BiAu4Sb4P7F48 [P1] was studied in HSE06+D3, where its theoretical E_g (direct) equals 5.16 eV, its bandgap calculated with spin–orbit coupling (SOC) equals 5.05 eV, its ρ equals 4.11 g/cm³ and its E_compound − E_competing phases equals 171 meV atom⁻¹.

hexagonal Fe3Sn was studied in r2SCAN, where its rigidity modulus equals 52 GPa and its Young's modulus equals 136 GPa.

the Ca2VWO6 (11-2) surface [P21/c] was studied in r2SCAN+U, where its surface energy per unit area equals 1.43 J/m2.

BiInSn2O8 [Immm] was studied in r2SCAN, where its bulk modulus B equals 180 GPa.